Pd2Au3In8(100) (Cmmm), 9.2-Å-thick slab | r²SCAN | surface energy per unit area 0.58 J m⁻²
NaCd4As3 (R-3m) | r2SCAN+SOC | density of electronic states g(E) within roughly 0.4 eV on either side of the Fermi level 0.051 states/eV per atom
Sc8AgGa2 (C2/m) | GGA-PBEsol | minimum interatomic distance 2.741 Å
GaAlSb2 (I-42d) | GGA-PBEsol | formation enthalpy -0.12 eV atom⁻¹
Au3Cu (I4/mmm), (100) surface, 5.9 Å film | LDA (remark: doubtful: it includes the strain energy of another functional's geometry) | surface energy per unit area 1.84 J m⁻²
CaHf4Zn5(110) (P4/mmm), 9.4-Å-thick slab | GGA-PBEsol | density of electronic states g(E) within roughly 0.2 eV on either side of the Fermi level 0.803 states/eV per atom
NbCr2Se6 (C2/m) | r2SCAN-L | total magnetic moment per atom 0.58 Bohr magnetons per atom
YNi4Sb2(100) (P42/mnm), 7.4-Å-thick slab | HISS+SOC | theoretical band-gap energy 0.00 eV